DFT results

| compound | space group | case | method | electron band mass [mₑ] |
|---|---|---|---|---|
| Ca3SO6 | R-3, #148 | using the Ca3SeO6 cell parameters | HSE06 | 0.46 |
| LaCdPS | R-3m, #166 | [0001]–[1-100] shear strain: +3.6% | SOGGA | 0.20 |
| PbZn2O3 | Immm, #71 | - | r2SCAN | 0.86 |
| tribarium tungstate (Ba3WO6) | Fm-3m, #225 | - | r2SCAN | 0.69 |